According to PBEsol, TiTaCo₆ (P4/mmm, #123) (uniaxial strain ∥ [100]: +3%, transverse dimensions constant) has a density of states N(E) averaged over approximately E_F ± 0.2 eV of 1.190 states/eV per atom, an E_strain of 10.68 meV/atom and a uniaxial stress (tension positive) of 10.41 GPa.

At the optB88-vdW level, LiNiAl₂ (Fm3̄m, #225) shows a density of states N(E) averaged over approximately E_F ± 0.2 eV of 0.248 states/eV per atom and a ⟨v_F⟩ of 9.420 10⁵ m/s.